DFT results

CoPdNi2 [R3m], -1.2% biaxial strain in the (0001) plane by rMS-RPBEl => electronic DOS in a window of about ±0.2 eV centered on the Fermi energy 1.066 states/eV per atom, average vF 3.328 10⁵ m/s, spin polarization near EF -67.66 %, maximum site-projected spin moment 1.957 μ_B
tetragonal TiPd2 [#139] by DFT (PBEsol) => electronic DOS in a window of about ±0.2 eV centered on the Fermi energy 0.708 states/eV per atom, average vF 3.173 10⁵ m/s